- Si(001)-2x1:H containing one Ge atom in the subsurface position right below the reaction site, reaction Si3H8(g) + H* → SiH3* + Si2H6(g) (exchange with a surface group; the molecule's Si atom gives one of its own H atoms to the leaving group, and takes the surface's) at a surface Si atom, lateral cell area of 2.36 nm²: ωB97M-V//r2SCAN+rVV10 with a CCSD(T) cluster correction (remark: not checked against measurements) adsorption energy before reaction (negative if bound) -0.60 eV, reaction energy (from the separated reactants to the separated products) -0.27 eV, reaction energy (from the separated reactants to the adsorbed products, before desorption) -0.68 eV, desorption energy of the gaseous product 0.41 eV
- Si(100)-(2×1), with one H on each dimer atom, etch step (*Si)2(*SiH)SiH + NH3(g) → (*Si)2SiH(NH2) + *SiH2 (NH3 breaking the Si-Si dimer bond), 1.18 nm² cell: ωB97M-V//r2SCAN+rVV10 (remark: not checked against measurements) adsorption energy before reaction (negative if bound) -0.26 eV, reaction energy (from the separated reactants to the product) -0.46 eV
- beta-Si₃N₄ (0001) surface, 6.0 NH₂/nm² + 6.0 NH/nm², reaction N-Hf(NH2)(NEtMe)2* + NH3 → N-Hf(NH2)2(NEtMe)* + HNEtMe (co-reactant's ligand exchange; following N-H* + Hf(NEtMe)4 → N-Hf(NEtMe)3* + HNEtMe and then N-Hf(NEtMe)3* + NH3 → N-Hf(NH2)(NEtMe)2* + HNEtMe; the grafted Hf is bonded to one NH and one NH2 of the surface), lateral cell area of 1.50 nm²: ωB97M-V//r2SCAN+rVV10 (remark: not checked against measurements) adsorption energy before reaction (negative if bound) -0.56 eV, reaction energy (from the separated reactants to the separated products) 0.51 eV, reaction energy (from the separated reactants to the separated products, at the best site found) 0.22 eV, reaction energy (from the separated reactants to the adsorbed products, before desorption) -0.10 eV, desorption energy of the gaseous product 0.61 eV
- silanol-terminated SiO₂(101) in the α-cristobalite structure, αOH = 4.9 OH/nm² (single silanols only), reaction O-Hf(NEtMe)3* + H2O2 → O-Hf(NEtMe)2(OOH)* + HNEtMe (co-reactant's ligand exchange; following O-H* + Hf(NEtMe)4 → O-Hf(NEtMe)3* + HNEtMe; the grafted Hf is bonded to one O and one OH of the surface), lateral cell area of 1.63 nm²: rev-vdW-DF2//r2SCAN+rVV10 (remark: not checked against measurements) adsorption energy before reaction (negative if bound) -0.75 eV, reaction energy (from the separated reactants to the separated products) -0.57 eV, reaction energy (from the separated reactants to the separated products, at the best site found) -1.01 eV, reaction energy (from the separated reactants to the adsorbed products, before desorption) -1.19 eV, desorption energy of the gaseous product 0.62 eV
- hydroxylated α-Al₂O₃(0001) with 15.3 bridging OH/nm², reaction O-H* + ZnEt2 → O-ZnEt* + C2H6 (first ligand exchange), lateral cell area of 1.37 nm²: r2SCAN+rVV10 (remark: not checked against measurements) adsorption energy before reaction (negative if bound) -0.92 eV, reaction energy (from the separated reactants to the separated products) -1.66 eV, reaction energy (from the separated reactants to the adsorbed products, before desorption) -1.98 eV, desorption energy of the gaseous product 0.32 eV
- chlorine-covered germanium (110) surface, reaction GeH4(g) + Cl* → H* + GeH3Cl(g) (exchange with a surface group; the two bonds swap partners) at a surface Ge atom, lateral cell area of 1.36 nm²: ωB97M-V//r2SCAN+rVV10 with a CCSD(T) cluster correction (remark: not checked against measurements; includes the strain of a crowded layer) adsorption energy before reaction (negative if bound) -0.22 eV, reaction energy (from the separated reactants to the separated products) -0.37 eV, reaction energy (from the separated reactants to the adsorbed products, before desorption) 0.69 eV
- monoclinic HfO₂(1̄11) with hydroxyl coverages of 2.3 OH/nm² (terminal) and 2.3 OH/nm² (bridging), reaction O-H* + TiCl4 → O-TiCl3* + HCl (first ligand exchange), lateral cell area of 1.31 nm²: r2SCAN+rVV10 (remark: not checked against measurements) adsorption energy before reaction (negative if bound) -1.90 eV, reaction energy (from the separated reactants to the separated products) -1.79 eV, reaction energy (from the separated reactants to the adsorbed products, before desorption) -2.16 eV, desorption energy of the gaseous product 0.36 eV